DFT results

Q: What does an optimally tuned hybrid (PBE-based, with a spin-orbit correction) give for orthorhombic BiScS3 in No. 62?
A: The min. direct gap minus E_g (optimally tuned hybrid DFT) is 0.35 eV.

Q: What does an optimally tuned hybrid (PBE-based, with a spin-orbit correction) give for Sc2WN4 in Fd-3m?
A: The min. direct gap minus E_g (optimally tuned hybrid DFT) is 0.00 eV.